First-principles data

Cu2 Ni1 Sc1 (No. 139) by DFT (r2SCAN) -> bulk modulus B<sub>0</sub> 134 GPa
Ca5Pd2Sb (I4/mcm), (001) surface by DFT (r2SCAN) -> r²SCAN adsorption energy of NH<sub>3</sub> -1.04 eV